First-principles data

Cu3Si2Sr (space group P63/mmc) by PBEsol -> cell volume per atom 16 Å³ per atom
BaCl6InLi(11-20) (space group P312), 6.6 Å film by BEEF-vdW -> ionization potential (IP) 7.6 eV
AuIn6La6NiPt4 (space group P-62m) by v2-sregTM -> density of states N(E) averaged over approximately EF ± 0.4 eV 0.655 states/eV per atom
MnCoGa (space group I4mm) by r²SCAN -> bulk modulus 156 GPa